DFT results

Formula & Functional & Remark & 0 K dissociation energy [eV] \\
\hline
gas-phase dissociation MoCl4(OMe)⁺ → MoCl4 + OCH3⁺ (rearranged) & ωB97M-V//ωB97X-D3(BJ) & not checked against measurements; far from the other functionals & 0.45 \\
gas-phase dissociation Nb(NEt2)2⁺ (rearranged) → Nb(NEt2)⁺ (rearranged) + NEt2 & ωB97M-V//ωB97X-D3(BJ) & not checked against measurements & 3.75 \\